Computed values

At the LDA level, ordered GaTe0.5Se0.5 (space group P3m1, trigonal) shows a ΔHf of -0.4 eV per atom. At the PBEsol level, NbO8TaY2 (space group P1, triclinic) (remark: doubtful: it includes the strain energy of another functional's geometry) shows a ΔHf of -3.2 eV per atom. At the PBEsol level, Si8TiV2Zr (space group C222, orthorhombic) shows a ΔHf of -0.6 eV per atom. According to LDA, AlAs5Ga2In2 (space group R3m, rhombohedral) (remark: doubtful: it includes the strain energy of another functional's geometry) has a ΔHf of -0.3 eV per atom. At the PBE level, PtSeTe (space group P3m1, trigonal) (remark: doubtful: it includes the strain energy of another functional's geometry) shows a ΔHf of -0.4 eV per atom. According to PET-MAD-S 1.6+D3(BJ) (machine-learned potential), Mg4SSeTe2 (space group Pmm2, orthorhombic) has a ΔHf of -1.3 eV per atom. According to PBEsol, As2Ga4PSb (space group Pmm2, orthorhombic) has a ΔHf of -0.3 eV per atom. At the PBEsol level, Pd4Se (space group P-421c, tetragonal) shows a ΔHf of -0.2 eV per atom. At the LDA level, orthorhombic tridymite (silicon(IV) oxide) (space group C2221, orthorhombic) (remark: doubtful: it includes the strain energy of another functional's geometry) shows a ΔHf of -3.1 eV per atom. Measurements on SiO2 (low-temperature quartz, P3121) find a formation enthalpy of -3.149 eV/atom (298 K). According to PET-MAD-S 1.6+D3(BJ) (machine-learned potential), a sheet of PtS2Se2Sn (space group Pm, monoclinic) (layer count 1) has a ΔHf of -0.4 eV per atom. According to PBE, rutile ruthenia (remark: doubtful: it includes the strain energy of another functional's geometry) has a ΔHf of -1.0 eV per atom. In the lab, it shows a formation enthalpy of -305 kJ/mol (tetragonal, 298 K). According to MACE-MPA-0 (machine-learned potential), 3R-niobium(IV) selenide (space group R3m, rhombohedral) (remark: doubtful: it includes the strain energy of another functional's geometry) has a ΔHf of -0.8 eV per atom. According to optB88-vdW, MoSTe3W (space group Imm2, orthorhombic) has a ΔHf of -0.3 eV per atom. According to rev-vdW-DF2, a sheet of FePTe3 (space group R-3, rhombohedral) (layer count 1) has a ΔHf of 0.1 eV per atom. At the r²SCAN+D3(BJ) level, a sheet of NbS4W (space group Cm, monoclinic) (layer count 1) shows a ΔHf of -1.0 eV per atom. According to PBEsol, ordered Hf0.5Zr0.5O2 (space group P21/m, monoclinic) (remark: doubtful: it includes the strain energy of another functional's geometry) has a ΔHf of -3.6 eV per atom.